First-principles data

Within an optimally tuned hybrid, ScAl3N4 in Cmmm is found to have a calculated band gap of 3.25 eV.